Simulation summary

Calculations on Zn-Hf co-doped wurtzite AlN with 16.7% Zn and 16.7% Hf on the cation sites ((0001) film at -2% biaxial strain, one quasi-random Al32Zn8Hf8N48 cell, uniform polarization reversal through the layered hexagonal structure) with r2SCAN+rVV10 (remark: this method missed its lab check; real films switch at far lower fields) yield an intrinsic coercive field from the path's steepest slope (forward) of 37.1 MV/cm and an intrinsic coercive field from the path's steepest slope (backward) of 37.3 MV/cm.
With PBEsol ΔSCF on r2SCAN+rVV10 geometries, we obtain for an O atom (in a molecule with no bond to the surface; bonded to C and Si; one of 3 alike) of intact adsorbed SiPh(OMe)3 on SiO₂(101) (α-cristobalite, OSiMe3: 2.4 nm⁻², OH: 2.4 nm⁻²) (coverage 0.61 per nm²) (remark: its lab check passed, but had no case like this; one of several forms of this termination) a core-level O 1s binding energy (from the vacuum level of the adsorbate-free surface, calibrated to one measured line) of 537.49 eV and a core-level O 1s binding-energy shift (relative to the substrate's own line) of 0.27 eV.